First-principles data

## 2H-MoS2 [P63/mmc], Se on S's site next to interstitial H, 2H polytype, at the measured lattice, charge -1, Cs symmetry
r2SCAN results
bond length r(H–S) in the defect centre: 1.438 Å
net integrated spin magnetization: 0 μ_B